Computed values

Formula & Case & Functional & Remark & ΔE_des of the gaseous product [eV] \\
\hline
otherwise bare Si(001)-(2×1) & reaction H* + H* → H2(g) (recombinative desorption) at neighbouring atoms of two dimers in one row (Si-H and Sn-H), surface supercell of 2.36 nm² & RPBE//r2SCAN+rVV10 & not checked against measurements; a state with two lone dangling bonds may have a lower, spin-polarized form; includes a rearrangement after desorption & -0.30 \\